Computed values

formula & symmetry & system & theory & remark & result \\
\hline
PdCoLa$_2$C & P4/mmm & $\mathrm{Cd_{Pd}}$ defect, 1 in every 6 substituted & r²SCAN-L & doubtful: it includes the strain energy of another functional's geometry & substitution energy 0.9 eV \\
potassium hexabromoosmate(IV) (K$_2$OsBr$_6$) & C2/m & (110) slab, 5.9-Å-thick slab & PET-OMat-S (machine-learned potential) & - & surface energy σ 0.0 J/m^2 \\
Pt$_2$Fe & I4/mmm & (001) slab, 11.3-Å-thick slab & MS-B86bl & - & magnetic moment per atom 1.3 μB/atom \\
AsOF & Cc & $\mathrm{Ge_{As}}$ defect, 1 in every 12 substituted & rVV10 & doubtful: differences from other cells or methods may come from unequal k-meshes, smearings or other settings & maximum spin magnetic moment on a single atom 0.171 Bohr magnetons \\
PZT 50/50 (Pb$_2$ZrTiO$_6$) & Cm & $\mathrm{V_{Pb}}^{0}$ defect (5-fold site), relative to the pure elements, supercell of 40 atoms & AM05 & doubtful: it includes the strain energy of another functional's geometry & E$_{form}$ 4.1 eV \\
HfBa$_2$S$_2$Se$_2$ & I4/mmm & (100) slab, 12.3-Å-thick slab & HSE06 & - & ionization energy 4.9 eV \\
LuNaO$_2$ & R$\bar{3}$m & (10$\bar{1}$0) slab, 9.5-Å-thick slab & HSE06 & - & calculated electronic band gap 1.5 eV \\
LiBa2AgP2 & P-6m2 & (11-20) surface, 11.1 Å film & WC & - & EA 2.7 eV \\